Computed values

| formula | symmetry | system | lab value | method | calculated minimum vertical band gap [eV] |
|---|---|---|---|---|---|
| trigonal mercury(II) selenide | P3_221, No. 154 | - | HgSe (F-43m): band gap = 0.0 eV (zero-gap material) | HSE06 | 1.990 |
| monoclinic Ge2CO6 | C2, No. 5 | +0.8% biaxial strain in the (001) plane | - | PBE | 3.827 |